First-principles data

1. Si(100)(2×1)-Cl, one Cl atop each dimer atom, etch step Cl(g) → Cl (on its neighbour Si), with the surface's Ge-Si (the named bond) parted (the first reaction of Cl• near the Ge-Si dimer bond of (*Si)2(*SiCl)GeCl; Ge in place of the reacting Si atom), 1.18 nm² supercell: r2SCAN+rVV10 (remark: the path was followed in a higher electronic state) length of the new Si-Cl bond in the product 2.07 Å
2. gas-phase dissociation LaCl2(OiPr) → LaCl(OiPr) + Cl: B2GP-PLYP-D3(BJ)//ωB97X-D3(BJ) (remark: not checked against measurements) bond dissociation energy at 0 K 5.23 eV
3. Co(CO)2(NO) + Si2H6 → Co(SiH3)2(CO)2(NO) (gas phase, oxidative addition): ωB97X-D3(BJ) (remark: spin-contaminated) Hirshfeld charge on the Co in the first reactant 0.10 e
4. gas-phase reaction Ti(NMe2)4 → TiH(NMe2)3 + MeN=CH2: transition-state theory on ωB97M(2)//PBE0-D3(BJ) (remark: not checked against measurements) log10 of the high-pressure rate constant in s⁻¹ (200 °C) -9.2, log10 of the high-pressure rate constant in s⁻¹ (300 °C) -5.3, log10 of the high-pressure rate constant in s⁻¹ (400 °C) -2.5
5. detachment of the hexafluoroacetylacetonato ligand from Rh(hfac)(CO)2 to form Rh(CO)2 on Rh(211) (reactant and both products adsorbed), hfac: hexafluoroacetylacetonate: rev-vdW-DF2 (remark: DFT didn't follow the whole path) Rh-O distance in the transition state (breaking bond) 2.18 Å, magnitude of the transition state's imaginary frequency (rigid slab) 53 cm-1, net Bader charge on the adsorbate in the transition state -0.93 e, zero-point correction to the forward barrier -0.04 eV
6. F + F system (two neutral atoms in free space), spin-polarized (unrestricted), lowest state found: scalar-relativistic r2SCAN net number of unpaired spins (1.3 Å apart) 0.00
7. tetragonal (P42/nmc) ZrO2 with Si on 18.8% of the cation sites, stress-free, one quasi-random Zr26Si6O64 cell: DFT-HSE06 (remark: not checked against measurements; the tetragonal cell is distorted, and is tetragonal only on average) computed band gap (counting any defect levels) 5.33 eV
8. lone Mo adatom on the Si-alloyed Co(0001) surface, with Si in 25% of top-layer sites: RPBE (remark: the added element's arrangement is assumed) distance to the nearest Co atom (at its lowest site) 2.20 Å, height above the clean surface's outermost atom (at its lowest site) 1.52 Å, Bader charge (at its lowest site) 0.24 e, magnitude of its Hirshfeld spin moment (at its lowest site) 0.49 μB